First-principles data

ZrNb2 intermetallic (space group I4/mmm) by r2SCAN → absorption of a small sphere in water (400 to 700 nm) 14 μm²/μm³, absorption of a small sphere in water (700 to 1350 nm) 4.0 μm²/μm³
lanthanum selenide (LaSe3) (space group Cmcm) by r2SCAN+rVV10 → absorption of a small sphere in water (400 to 700 nm) 37 μm²/μm³, absorption of a small sphere in water (700 to 1350 nm) 1.3 μm²/μm³
nickel rhodium copper antimonide (NiRhCuSb) (space group F-43m) by r2SCAN → absorption of a small sphere in water (400 to 700 nm) 20 μm²/μm³, absorption of a small sphere in water (700 to 1350 nm) 8.3 μm²/μm³
Au2AgGa (space group P4/mmm) by r2SCAN → absorption of a small sphere in water (400 to 700 nm) 18 μm²/μm³, absorption of a small sphere in water (700 to 1350 nm) 2.1 μm²/μm³
scandium aluminum nitride (Sc4AlN3) (space group P6_3/mmc) by r2SCAN → absorption of a small sphere in water (400 to 700 nm) 21 μm²/μm³, absorption of a small sphere in water (700 to 1350 nm) 10 μm²/μm³
NbVRu intermetallic (space group P4/nmm) by r2SCAN → absorption of a small sphere in water (400 to 700 nm) 7.4 μm²/μm³, absorption of a small sphere in water (700 to 1350 nm) 3.9 μm²/μm³
Sc2MgCBi (space group P4/mmm) by r2SCAN → absorption of a small sphere in water (400 to 700 nm) 11 μm²/μm³, absorption of a small sphere in water (700 to 1350 nm) 6.4 μm²/μm³
Ca2Pd4Ga3Si (space group P-4m2) by r2SCAN → absorption of a small sphere in water (400 to 700 nm) 30 μm²/μm³, absorption of a small sphere in water (700 to 1350 nm) 4.0 μm²/μm³